DFT results

Task: estimate the optB86b-vdW result for neutral antisite S on the Se sublattice (SSe) (site 7 of 7) in Ti2Sn2SSe7 [P3m1] (36-atom simulation cell, with respect to the elemental phases) (remark: doubtful: it includes the strain energy of another functional's geometry).
Answer: formation enthalpy -0.34 eV

Q: What does DFT-HSE06 give for a neutral Mg-on-Sn antisite in MgPt6Sn [P4/mmm] (32-atom cell, from the pure elements) (remark: doubtful: it includes the strain energy of another functional's geometry)?
A: The formation enthalpy is -0.50 eV.

Task: estimate the DFT-PBEsol result for neutral antisite Ga on the Al sublattice (GaAl) (next to 2 Al and 10 Ga) in ordered Ga0.7Al0.3 [P-1] (Ga-rich limit, 30-atom supercell).
Answer: formation enthalpy 0.05 eV

Q: What does r2SCAN+D3(BJ)-ATM+SOC give for the neutral Y vacancy (VY) (site 2 of 2) in Y3Cu4Si2 [C2/m] (27-atom simulation cell, with respect to the elemental phases) (remark: doubtful: it includes the strain energy of another functional's geometry)?
A: The formation enthalpy is 4.55 eV.

Q: What does WC give for a neutral H interstitial (H_i) in Mg8Rh2Au [P-1] (33-atom simulation cell, with respect to the elemental phases) (remark: doubtful: it includes the strain energy of another functional's geometry)?
A: The formation enthalpy is -0.45 eV.

Q: What does BLYP give for neutral antisite Cd on the Sn sublattice (CdSn) in Cd2SnO4 [C2/m] (28-atom simulation cell, with respect to the elemental phases) (remark: doubtful: it includes the strain energy of another functional's geometry)?
A: The formation enthalpy is 3.69 eV.

Task: estimate the TM result for a neutral native Rh interstitial (Rh_i) in half-Heusler HfRhAs [F-43m] (24-atom simulation cell, with respect to the elemental phases).
Answer: formation enthalpy 1.51 eV

Q: What does DFT (LDA) give for the neutral In vacancy (VIn) (next to 6 In) in CaPdIn4 [P2_1/m] (24-atom simulation cell, with respect to the elemental phases) (remark: doubtful: it includes the strain energy of another functional's geometry)?
A: The formation enthalpy is 1.29 eV.

Q: What does MS-PBEl give for the neutral Zn vacancy (VZn) (next to 3 S and 1 Se) in Zn5S2SeTe2 [R3m] (40-atom simulation cell, with respect to the elemental phases) (remark: doubtful: it includes the strain energy of another functional's geometry)?
A: The formation enthalpy is 2.84 eV.

Q: What does r2SCAN-L give for the neutral Sb vacancy (VSb) (5-fold site) in Zr2PdSb3 [P-4m2] (24-atom simulation cell, with respect to the elemental phases) (remark: doubtful: it includes the strain energy of another functional's geometry)?
A: The formation enthalpy is 2.33 eV.

Task: estimate the r2SCAN+SOC result for a neutral C interstitial (C_i) in monoclinic WP2 (W-rich limit, 36-atom supercell) (remark: doubtful: it includes the strain energy of another functional's geometry).
Answer: formation enthalpy 3.50 eV

Task: estimate the DFT-r2SCAN result for a neutral He interstitial (He_i) in Sc5Cu2 [C2/c] (Sc-rich limit, 28-atom supercell).
Answer: formation enthalpy 1.66 eV

Q: What does PET-MAD-S 1.6 (machine-learned potential) give for neutral antisite Rh on the In sublattice (RhIn) in LaRhIn [P31m] (27-atom simulation cell, with respect to the elemental phases)?
A: The formation enthalpy is 0.99 eV.

Q: What does DFT-r2SCAN give for a neutral Ge-on-Sn antisite (site 3 of 3) in SnGeTe2 [C2] (36-atom cell, from the pure elements)?
A: The formation enthalpy is 0.51 eV.

Q: What does DFT-r2SCAN give for the neutral Hf vacancy (VHf) in Sc4Hf3ZrN8 [R-3m] (32-atom simulation cell, with respect to the elemental phases)?
A: The formation enthalpy is 3.89 eV.

Q: What does DFT-r2SCAN give for neutral antisite S on the Se sublattice (SSe) in K2Li2SSe [P4mm] (24-atom simulation cell, with respect to the elemental phases)?
A: The formation enthalpy is -0.10 eV.